Calculated properties

According to r2SCAN, La6Rh2Sn (space group C2/m) has a color coordinate L* of 79, a CIELAB a* of 1, a CIELAB b* of 3 and a CIELAB chroma C* of 3.